- triclinic Zn<sub>2</sub>Si<sub>33</sub>C<sub>35</sub> [P1, triclinic], intermediate pair: DFT (r2SCAN) minimum Zn–Zn separation 4.356 Å